crystal & theory & remark & maximum energy along the proposed reaction path, relative to the gas-phase reactant [eV] \\
\hline
surface reaction MoOBr$_{4}$_ads → MoOBr$_{3}$_ads + Br_ads on single-crystal Mo(111) & r2SCAN+rVV10//rev-vdW-DF2 & the same calculation in rev-vdW-DF2 missed its lab check; no saddle, as the path falls straight to the products; a reactant or product has no intact minimum; further bonds break past the saddle & -8.27 \\